Simulation summary

Within r²SCAN, Mn₆Ga₂N (P4/mmm, tetragonal) is found to have a magnetovolume expansion of 27.55 % and a magnetic deformation Σ_M of 7.71 %.